Computed values

Hg3F2 (I4/mmm) | r²SCAN+D4 | density 9.88 g/cm³ | formation energy with respect to competing phases 68 meV per atom
ordered Cs0.5K0.5RhTe2 (R-3m) | r2SCAN meta-GGA | density 6.23 g/cm³ | cohesive energy of the solid 3.41 eV/atom
Ti5Sn3 (P63/mcm) | r2SCAN meta-GGA | density 6.51 g/cm³ | formation energy with respect to competing phases 0 meV per atom | cohesive energy of the solid 4.54 eV/atom | Fermi-level density of states 0.67 per eV per atom
η-Mn3N2 (I4/mmm) | r²SCAN+rVV10 | density 6.13 g/cm³ | formation energy with respect to competing phases -68 meV per atom | cohesive energy of the solid 4.64 eV/atom | Fermi-level density of states 0.29 per eV per atom
Sc2S3 (Immm) | r2SCAN meta-GGA | density 2.87 g/cm³ | formation energy with respect to competing phases 16 meV per atom | cohesive energy of the solid 5.57 eV/atom; vs experiment: Sc2S3 (Fddd): cohesive energy 5.71 eV per atom (heats of formation); Sc2S3 (orthorhombic, Fddd): density 2.91 g/cm³ (298 K)
NaAg(CO3)2 (I4/m) | r2SCAN meta-GGA | density 3.15 g/cm³ | cohesive energy of the solid 4.78 eV/atom
MgMn4Se5 (I-4) | r²SCAN+rVV10 | density 4.26 g/cm³ | formation energy with respect to competing phases 30 meV per atom | cohesive energy of the solid 3.93 eV/atom
Li4NBr (R-3m) | r²SCAN+rVV10 | density 2.50 g/cm³ | cohesive energy of the solid 3.02 eV/atom